Calculated properties

hexagonal iron(II) sulfide (FeS) (P6̄m2) | r²SCAN (remark: not the ground state) | net spin moment: 1.9 μB per atom
cubic lanthanum polonide (LaPo) (Fm3̄m) | AM05+SOC | average DOS within approximately ±0.2 eV of the Fermi level: 0.843 states/eV per atom | avg. Fermi velocity v_F: 5.350 10⁵ m/s
trigonal Pb2 Se1 Te3 Zn2 (P3m1) | r2SCAN-L | computed band gap: 0.6 eV
triclinic Al1 C4 Cs2 Ga1 O12 (P1̄), uniaxially strained by -2% along [100] | mBJ | median optical transition energy: 15.42 eV
orthorhombic tantalum disulfide (TaS₂) (Fmm2), at the lattice parameters of CrS₂ | rev-vdW-DF2 | average DOS within approximately ±0.2 eV of the Fermi level: 0.855 states/eV per atom | avg. Fermi velocity v_F: 2.531 10⁵ m/s
orthorhombic strontium orthogermanate (Sr₂GeO₄) (Fddd), uniaxially strained by -0.8% along [100] | rigid-ion Morse (force field) | cell volume per atom: 17 Å3/atom
monoclinic Al4 As1 Ga1 Sb4 (Cm) | MACE-MPA-0 (machine-learned potential) (remark: without LO-TO splitting) | highest phonon wavenumber at q = 0 (without LO–TO splitting): 305 cm⁻¹
LaZnGa2 (Cmcm) | vdW-DF-C09 (remark: doubtful: it includes the strain energy of another functional's geometry) | formation energy from the elements: -0.5 eV atom⁻¹
orthorhombic Cd1 Pb1 Sn2 Te4 (Cmmm) | GGA-PBEsol | isotropic shear modulus μ (Hill approximation): 22.32 GPa | Hill-averaged Young's modulus: 58.13 GPa | ν (Hill average): 0.302 | polycrystalline longitudinal sound velocity: 3.284 km s⁻¹ | transverse sound velocity v_t of the polycrystalline aggregate: 1.748 km s⁻¹ | Debye temperature from elastic wave velocities: 186.4 K
tetragonal Co2 Ni4 Pd1 (I4mm) | AM05 (remark: doubtful: it includes the strain energy of another functional's geometry) | formation energy from the elements: 0.0 eV atom⁻¹
tetragonal Cu2 Na1 S4 V1 (P4̄2m), uniaxially strained by +1.2% along [110] | r2SCANh | computed band gap: 1.8 eV
hexagonal Au2 Mg1 Y1 (P6₃/mmc) | SOGGA11 | formation energy from the elements: -0.8 eV atom⁻¹
rhombohedral lanthanum chromite | GGA-PBEsol (remark: doubtful) | orientationally averaged effective hole mass (harmonic average): 4.307 m_0
cubic Cr1 Fe1 Mn2 (Fm3̄m) | vdW-DF-C09 (remark: doubtful: it includes the strain energy of another functional's geometry) | formation energy from the elements: 0.2 eV atom⁻¹
LuLiSn2 (P4/nmm), on the lattice of LuZnSn2 | PET-OMAD-S (machine-learned potential) | elastic stiffness constant C44: 33.69 GPa | ν (Hill average): 0.289 | polycrystalline longitudinal sound velocity: 3.444 km s⁻¹ | transverse sound velocity v_t of the polycrystalline aggregate: 1.875 km s⁻¹ | Debye temperature from elastic wave velocities: 223.1 K
CsNa2Bi (R-3m) | PET-OMat-S (machine-learned potential) | compression modulus: 9 GPa